Computed values

unpassivated Ge(100) with a p(2×2) asymmetric-dimer structure compared to a-SiO₂ with 4.1 OH sites per square nanometer, initial uptake of PCl3 with no inhibitor, precursor at 10 Pa by transition-state theory on r²SCAN+rVV10 (no better than guessing on published processes) (remark: this method missed its lab check on sticking probabilities; first steps on ideal surfaces, not a film's selectivity; one patch of a glass that a learned potential made; the slab has a lower form; this approach missed its lab check on selectivity; uptake on bare Ge may be too low) => log10 of the uptake rate on bare Ge over that on SiO2 (400 °C) 9.7